Formula, Space group, Functional, Remark, Energy of formation [eV per atom]
CaCoNiSi2, P4_2/mmc, PBEsol, -, -0.67
MgZn3Se4, P-4m2, SCAN+rVV10, -, -0.92
HfIr5Al4, P4/mmm, mBEEF, -, -1.09
Hf2NbSb, Ama2, PET-OMAD-S (machine-learned potential), -, -0.31
Sn6GeSi5, P3m1, LDA, doubtful: it includes the strain energy of another functional's geometry, 0.14
Hf3ScAs2, P-4m2, GAM, -, -0.41
PrCuO3, R-3c, PBEsol, -, -2.11
Cs2ThI6, Fm-3m, MS-B86bl, -, -1.50
Sc2Zn, I4/mmm, r2SCAN, -, -0.25
In3SiN, Cmcm, r2SCAN, doubtful: it includes the strain energy of another functional's geometry, 0.39
CuZnAs, P6_3mc, RPA@r²SCAN, doubtful: it includes the strain energy of another functional's geometry, -0.12
K2BaTa2O7, I4/mmm, LDA, -, -3.07
MgTiIrAl, F-43m, r2SCAN, -, -0.75
TiV2C2, Immm, MS-B86bl, -, -0.67
LaCoSi2, Cmcm, vdW-DF-C09, doubtful: it includes the strain energy of another functional's geometry, -0.75
CaLa2ZrO6, R3, MACE-MPA-0+D3(BJ) (machine-learned potential), -, -3.58
Ca2ZrO4, I4/mmm, RPA@r²SCAN, -, -3.30
Rb2SnCl4I2, I4/mmm, PBEsol, -, -1.37
Mg2In2Se3Te2, P-3m1, PET-OMat-S+D3(BJ) (machine-learned potential), -, -0.73
Hf4TeSe3, P1, PET-MAD-S 1.6 (machine-learned potential), -, -1.10
ScCo2TaO6, R3, PBEsol, -, -2.18
AlB3N3P, Amm2, HSE06, doubtful: it includes the strain energy of another functional's geometry, -0.37
Hf2PtSi2, C2/m, r2SCAN, -, -0.99
NbNi3Ge2, P6_3/mmc, PBEsol, -, -0.41
Fe2TlS3, Cmcm, MACE-MPA-0 (machine-learned potential), doubtful: it relaxed to a cell whose proportions differ from the given one's by over 8%, -0.42
BaPbCl, R-3m, LDA, doubtful: it includes the strain energy of another functional's geometry, -1.61
Sn6Pb2O, P-3m1, r2SCAN, doubtful: it includes the strain energy of another functional's geometry, 0.02
MnCu2, P2_1/m, r2SCAN, doubtful: it includes the strain energy of another functional's geometry, -0.03
TiMnS8, P422, LDA, doubtful: it includes the strain energy of another functional's geometry, -0.58
ZrRuSi, Pnma, r2SCAN, -, -0.99
Zn2Ge2PAs3, C2, PBEsol, -, -0.14
H4GeNBr3, R3, LDA, doubtful: it relaxed to a cell whose proportions differ from the given one's by over 8%, -0.81